Simulation summary

r2SCAN gives tetragonal Ta-Co-Au compound TaCoAu in I4mm an ε2 at 0.5 eV excluding the intraband (Drude) term of 23, an ε2 at 0.75 eV excluding the intraband (Drude) term of 20, an ε2 at 1 eV excluding the intraband (Drude) term of 21, an ε2 at 1.25 eV excluding the intraband (Drude) term of 22, an ε2 at 1.5 eV excluding the intraband (Drude) term of 24 and an ε2 at 2 eV excluding the intraband (Drude) term of 29. r2SCAN predicts that cubic Hf-Ni-Rh-Al compound HfNiRhAl in F4̄3m has an ε2 at 3 eV excluding the intraband (Drude) term of 15 and an ε2 at 5 eV excluding the intraband (Drude) term of 15. r²SCAN+rVV10 gives monoclinic La₄Sb₂AsN₂ in C2/m an ε2 at 3 eV excluding the intraband (Drude) term of 8.2 and an ε2 at 5 eV excluding the intraband (Drude) term of 7.7. r2SCAN gives orthorhombic Ca-Cu-Al compound Ca₄Cu₃Al in Pmm2 an ε2 at 3 eV excluding the intraband (Drude) term of 4.1 and an ε2 at 5 eV excluding the intraband (Drude) term of 3.0. r2SCAN gives tetragonal Ni₇SnSb₂ (nickel tin antimonide) in I4/mmm an ε2 at 3 eV excluding the intraband (Drude) term of 9.4 and an ε2 at 5 eV excluding the intraband (Drude) term of 7.4. r2SCAN gives orthorhombic ZrNbB₂ (zirconium niobium boride) in Amm2 an ε2 at 3 eV excluding the intraband (Drude) term of 15 and an ε2 at 5 eV excluding the intraband (Drude) term of 13. r2SCAN gives cubic Cr₃P (chromium phosphide) in Pm3̄n an ε2 at 3 eV excluding the intraband (Drude) term of 25 and an ε2 at 5 eV excluding the intraband (Drude) term of 7.1. r2SCAN gives orthorhombic Ca-La-Rh-Ga compound CaLaRhGa in Amm2 an ε2 at 0.5 eV excluding the intraband (Drude) term of 53, an ε2 at 0.75 eV excluding the intraband (Drude) term of 54, an ε2 at 1 eV excluding the intraband (Drude) term of 35, an ε2 at 1.25 eV excluding the intraband (Drude) term of 33, an ε2 at 1.5 eV excluding the intraband (Drude) term of 20 and an ε2 at 2 eV excluding the intraband (Drude) term of 20.